First-principles data

We ran r2SCAN+rVV10 on a neutral sulfur vacancy (V_S) in Cd5TeS4 in I-4m2 (Wyckoff position 4f at (0, 0.5, 0.64), in the S-rich limit) and found that its formation enthalpy is 2.91 eV. When the (10-10) face of Gd2Zn6Ge3 in P-62m (top layer Ge, then Gd) is calculated with r²SCAN, the vacuum work function is 3.73 eV. When the (100) face of Mn3InC in Pm-3m (top layer Mn2C, then MnIn) is calculated with r²SCAN, the vacuum work function is 4.08 eV. When a fluorine-for-oxygen substitution (F_O) in okayamalite (Ca2SiB2O7) (Wyck. 4e, frac. coords [0.36, 0.86, 0.75]) is calculated with HSE, the (1−/1+) CTL above the VBM is 6.15 eV and the (1−/1+) CTL below the CBM is 1.58 eV. We ran r2SCAN with HSE06 band edges on interstitial Ga in InGa3O6 in Cm (in the growth that favours it most) (remark: further charges may be stable; The perfect crystal gains by a distortion that a defect or a carrier set off in another calculation, so it is probably unstable at 0 K, and these numbers are for the undistorted form) and found that its formation energy with the Fermi level at midgap is -2.54 eV. We ran r2SCAN+rVV10 on a neutral thallium vacancy (V_Tl) in Tl7Ag36Te22 in Fm-3m (4a site (0, 0, 0), Tl-rich conditions) and found that its E_f (unrelaxed) is 0.93 eV and its change in net magnetic moment is 0.0 μB. We ran r²SCAN on the (110) surface of Y4CN in Imma (ending in Y4CN over Y4CN) and found that its outward relaxation of surface Y atoms relative to the slab center is -0.06 Å, its outward relaxation of surface N atoms relative to the slab center is -0.20 Å and its outward relaxation of surface C atoms relative to the slab center is -0.15 Å. We ran r²SCAN on the (112) face of AgGaGeO4 in I-4 (top layer half a layer of O, then AgGaGe, from the bulk band edges) and found that its conduction band minimum below the vacuum level is 4.86 eV. We ran HSE on the (110) surface of GaPO4 in C2221 (ending in GaO over O, from the bulk band edges) and found that its conduction band minimum below the vacuum level is 3.42 eV. When the (100) face of HfTi2N in Cmmm (top layer HfTi2N, then HfTi2N) is calculated with r²SCAN, the vacuum work function is 4.25 eV. When Nb3SI6Br in P3m1 is calculated with r2SCAN+rVV10, the bulk interlayer spacing is 6.79 Å and the shortest interlayer contact is 3.92 Å. When a neutral S vacancy in BiS2 in C2/m (site 4i at 0.42 0 0.47, S-rich) is calculated with r2SCAN+rVV10, the E_f (unrelaxed) is 1.37 eV and the change in net magnetic moment is 0.0 μB. We ran r²SCAN on the (100) face of YCr2Al20 in Fd-3m (top layer 2 Al, then 4 Al (out of YAl4) and 2 Al) and found that its vacuum work function is 4.45 eV. We ran r²SCAN on the (111) surface of FeCo in Fd-3m (ending in Fe over Co) and found that its surface energy γ is 2.65 J m-2. We ran r²SCAN on a neutral Ge vacancy in pyrite-type GeN2 in Pa-3 (Ge-rich) and found that its E_f (unrelaxed) is 7.36 eV. When the (100) face of NH4BePO4 in Pna2_1 (top layer half a layer of H, then half a layer of N2H4O2, half a layer of H and Be, from the bulk band edges) is calculated with HSE, the IP is 6.80 eV.